{"compound": "tetragonal scheelite VBiO₄", "system": "uniaxial strain ∥ [001]: +1%", "method": "PBEsol", "static dielectric constant": 55, "lab value": "unstrained VBiO4 (C2/c): static permittivity = 68 (ceramic, microwave frequency)"}
{"compound": "Co₄P₄SeS₃", "space_group": "R3, no. 146", "method": "PBEsol", "static dielectric constant": 27}
{"compound": "RbZn2BO3Cl2", "space_group": "R32", "method": "PBEsol", "static dielectric constant": 5}
{"compound": "hexagonal GeO₂", "method": "r2SCAN", "static dielectric constant": 6, "lab value": "GeO2 (phase not stated): static permittivity = 7.44 (in the basal plane, 298 K, infrared)"}
{"compound": "Al₇P₄As₃", "space_group": "R3, no. 146", "method": "PBEsol", "static dielectric constant": 11}
{"compound": "MgB₂GeO₆", "space_group": "R3̄, no. 148", "system": "+4.5% biaxial strain parallel to (112̄0), zero out-of-plane strain", "method": "PBEsol", "static dielectric constant": 11}
{"compound": "Al₂Sr₃As₄", "space_group": "C2/c, no. 15", "system": "(100)-plane biaxial strain: +0.75%", "method": "r2SCAN", "static dielectric constant": 16}
{"compound": "CuK₄CsO₂Se", "space_group": "P4/mmm, no. 123", "method": "r2SCAN", "static dielectric constant": 8}
{"compound": "MgK2ZnH6", "space_group": "Fm-3m", "method": "r2SCAN+D4", "static dielectric constant": 13}
{"compound": "MgAl2HfO6", "space_group": "R3", "method": "r2SCAN", "static dielectric constant": 13}
{"compound": "Zn₄BeSe₃Te₂", "space_group": "Imm2, no. 44", "system": "uniaxial strain ∥ [010]: -1.5%", "method": "r2SCAN", "static dielectric constant": 10}
{"compound": "CaF₂", "space_group": "Fm3̄m, no. 225", "system": "uniaxial strain ∥ [110]: +1%", "method": "r2SCAN", "static dielectric constant": 7, "lab value": "unstrained CaF2 (fluorite, Fm-3m): static permittivity = 6.76 (at 1 MHz)"}
{"compound": "HfGeO4", "space_group": "I41/a", "method": "PBEsol", "static dielectric constant": 18}
{"compound": "B8 MgTe", "system": "shear strain of +1.5% between the [11̄00] and [112̄0] directions", "method": "PBEsol", "static dielectric constant": 19, "lab value": "unstrained MgTe (β, wurtzite, P63mc): static permittivity = 6.1"}
{"compound": "CaO₃", "space_group": "Aea2, no. 41", "system": "(001)-plane biaxial strain: +1.5%", "method": "PBEsol", "static dielectric constant": 10}
{"compound": "PtRuTiHfSb₂", "space_group": "Cc, no. 9", "system": "+2.4% strain along [010], no Poisson relaxation", "method": "PBEsol", "remark": "doubtful", "static dielectric constant": 28}
{"compound": "In2AlGaP3As", "space_group": "Cm", "system": "+1% biaxial strain in the (010) plane, other dimensions held", "method": "r2SCAN", "remark": "doubtful", "static dielectric constant": 12}
{"compound": "wurtzite AlN", "space_group": "P6₃mc, no. 186", "system": "shear strain of +1.12% between the [0001] and [112̄0] directions", "method": "r2SCAN+D3(BJ)", "static dielectric constant": 8, "lab value": "unstrained AlN (hexagonal, P63mc): static permittivity = 9.1"}
{"compound": "KLi2LaP2", "space_group": "P-3m1", "method": "PBEsol", "static dielectric constant": 20}
{"compound": "Li2LaAlO4", "space_group": "I-42m", "system": "+2.4% biaxial strain in the (110) plane, other dimensions held", "method": "r2SCAN", "static dielectric constant": 16}
{"compound": "GaInZnS₄", "space_group": "I4̄, no. 82", "method": "PBEsol", "static dielectric constant": 10}
{"compound": "BaSiP₂O₈", "space_group": "C2/m, no. 12", "method": "r2SCAN+D4", "static dielectric constant": 8}
{"compound": "Li2MgHgF6", "space_group": "R3", "system": "+3% uniaxial strain along [0001]", "method": "r2SCAN", "static dielectric constant": 9}
{"compound": "Ba₂HFCl₂", "space_group": "P4̄m2, no. 115", "method": "r2SCAN", "static dielectric constant": 8}
{"compound": "Cs₂GeF₂Cl₄", "space_group": "I4/mmm, no. 139", "system": "pressure: 3 GPa", "method": "PBEsol", "static dielectric constant": 6}
{"compound": "AgLi₄Cl₅", "space_group": "R3̄m, no. 166", "method": "r2SCAN", "static dielectric constant": 13}
{"compound": "Au₂AgKSe₂", "space_group": "C2/m, no. 12", "method": "PBEsol", "static dielectric constant": 12}
{"compound": "Ta₂Ca₂O₇", "space_group": "Fd3̄m, no. 227", "method": "PBEsol", "remark": "doubtful: two programs disagree under PBEsol", "static dielectric constant": 63, "lab value": "Ta2Ca2O7 (monoclinic weberite polytype): static permittivity = 22.6 (ceramic, microwave frequency, corrected for porosity)"}
{"compound": "ZnMg₄O₅", "space_group": "Immm, no. 71", "method": "PBEsol", "static dielectric constant": 12}
{"compound": "CuScOTe", "space_group": "P4/nmm, no. 129", "method": "PBEsol", "remark": "doubtful", "static dielectric constant": 28}
{"compound": "AcCsSe₂", "space_group": "R3̄m, no. 166", "method": "PBEsol", "static dielectric constant": 12}
{"compound": "monoclinic NbAlO₄", "space_group": "C2/m, no. 12", "system": "(001)-plane biaxial strain: +1%", "method": "PBEsol", "static dielectric constant": 14, "lab value": "unstrained NbAlO4 (C2/m): static permittivity = 12 (ceramic, microwave frequency)"}